Calculated properties

A film, in (0001) orientation, of Rh (about 11 Å thick, with Pd for the outermost Rh) was studied in DFT (PBE), where its electron work function equals 5.1 eV.
The (010) face of orthorhombic NiGe (6.8 Å film) was studied in DFT-LDA, where its electron work function equals 4.9 eV.
Within DFT (PBE), the (100) surface of ZrGeTe in P4/nmm (5.8 Å film) is found to have an electron work function of 4.3 eV.
The (010) face of Rb2Pd3Se4 in #70 (11.3 Å film) was studied in r2SCAN meta-GGA, where its electron work function equals 4.2 eV.
The (11-20) face of RbLi4La in #191 (7.8 Å film) was studied in DFT (PBEsol), where its electron work function equals 2.7 eV.
An isolated sheet of ordered Sn0.5Ge0.5Bi2Se4 was studied in DFT (PBEsol) (remark: doubtful), where its electron work function equals 5.6 eV.
Within PBE+D3(BJ), an isolated sheet of TiVS4 in #10 (1 layer) is found to have an electron work function of 5.6 eV.
The (001) face of B20 CoSi (8.8 Å film) was studied in DFT (PBE), where its electron work function equals 4.5 eV. Experimentally, CoSi (P213) has a work function of 4.87 eV (polycrystal).
Within DFT (PBEsol), the (100) face of NbReGe4 in #12 (8.3 Å film) is found to have an electron work function of 4.7 eV.
Within DFT-LDA, the (001) face of IrPd2NiGe2 in #115 (12.9 Å film) is found to have an electron work function of 4.9 eV.
Within DFT (PBE), the (11-20) face of NiCoO2 in #166 (5.6 Å film) is found to have an electron work function of 4.4 eV.
The (001) face of ordered Hf0.5Ti0.5Si2 in #13 (4.2 Å film) was studied in DFT (PBE) (remark: doubtful), where its electron work function equals 3.7 eV.
A P substitutional on Se in a sheet of NbSSe (25% P) was studied in WC (remark: doubtful), where its electron work function equals 6.0 eV.
Within DFT (PBEsol), the (100) surface of TiGeSi in Fdd2 (4.9 Å film) is found to have an electron work function of 4.7 eV.
The (10-11) face of AgAl in #166 (7.7 Å film) was studied in r2SCAN meta-GGA, where its electron work function equals 4.1 eV.
Within DFT-LDA, the (10-10) surface of Pd6Ge2Si in P-62m (17.4 Å film) is found to have an electron work function of 5.0 eV.